Si-terminated C49-TiSi2(021) with Ru in place of one Si atom 5.4 Å below the surface, cell axes ordered a < c < b | BEEF-vdW on rescaled rev-vdW-DF2 geometries (remark: the same calculation in rev-vdW-DF2 missed its lab check on pure metals; the real surface would probably be partly covered by its own adatoms) | substitution energy of Ru for Si relative to bulk Ru and bulk Si 1.16 eV
Ag substituting for one Ru atom in the first layer of the Ru(10-11) surface | BEEF-vdW on rescaled rev-vdW-DF2 geometries (remark: the same calculation in rev-vdW-DF2 missed its lab check on pure metals) | substitution energy of Ag for Ru relative to bulk Ag and bulk Ru 0.00 eV | segregation energy E_seg with respect to the same type of site at a depth of 4.4 Å (negative if this site is favoured) -1.86 eV
Sb substituting for one Ni atom at a depth of 4.3 Å in Al-terminated NiAl(100) | rev-vdW-DF2 (remark: this method missed its lab check on pure metals; the clean slab may be magnetic) | substitutional formation energy E_f (μ_Sb from gaseous SbH3 minus 3/2 H2, μ_Ni from ferromagnetic solid Ni) 2.54 eV
Pd in place of one Mo atom 4.0 Å below the stepped Mo(321) surface | RPBE on rescaled rev-vdW-DF2 geometries (remark: the same calculation in rev-vdW-DF2 missed its lab check on pure metals) | substitution energy of Pd for Mo relative to bulk Pd and bulk Mo 0.84 eV
one germanium atom incorporated on the titanium sublattice of Ti5Si3 at 0.2 Å below the Si/Ti-terminated (0001) face | r2SCAN+rVV10 on rescaled rev-vdW-DF2 geometries (remark: the same calculation in rev-vdW-DF2 missed its lab check on pure metals; the slab may have a lower magnetic state; a whole plane shifted sideways, so it may depend on the slab's size) | substitution energy of Ge for Ti relative to bulk Ge and bulk Ti 0.37 eV | segregation energy E_seg with respect to the same type of site at a depth of 5.1 Å (negative if this site is favoured) -2.20 eV
Mg in place of one Mo atom 4.6 Å below the Si-terminated hexagonal MoSi2(10-11) surface | r2SCAN+rVV10 on rescaled rev-vdW-DF2 geometries (remark: the same calculation in rev-vdW-DF2 missed its lab check on pure metals) | substitution energy of Mg for Mo relative to bulk Mg and bulk Mo 2.82 eV